Simulation summary

Formula  Space group  System  Theory  Result
orthorhombic Hf3SiO8  Immm  -  revPBE  atomic volume 12 Å^3/atom
orthorhombic BaCa2Sb2  Cmc21  -  DFT-PBEsol  atomic volume 35 Å^3/atom
monoclinic ordered Hf1.5Zr1.5N2O3  Cm  +0.75% [001]/[100] shear strain  DFT-PBEsol  electron effective mass 1.00 m_0
orthorhombic PbCd2S3  Cmmm  -  SevenNet-l3i5 (machine-learned potential)  atomic volume 26 Å^3/atom